Calculated properties

When titanium ditelluride (TiTe₂) (space group No. 227) is calculated with DFT-PBE, the electronic DOS in a window of about ±0.4 eV centered on the Fermi energy is 0.480 states/eV per atom.
We ran DFT-PBE on Zr₄Si₅P₃ (space group No. 6) (at the lattice parameters of Zr₄As₅P₃) and found that its electronic DOS in a window of about ±0.4 eV centered on the Fermi energy is 0.421 states/eV per atom.
We ran DFT-PBE on Sr2Pt5Cd5 (space group P-6m2) and found that its electronic DOS in a window of about ±0.4 eV centered on the Fermi energy is 0.408 states/eV per atom.
When Pd₄GeSi (space group No. 31) (at the lattice parameters of Ni₄GeSi) is calculated with AM05, the electronic DOS in a window of about ±0.4 eV centered on the Fermi energy is 0.249 states/eV per atom.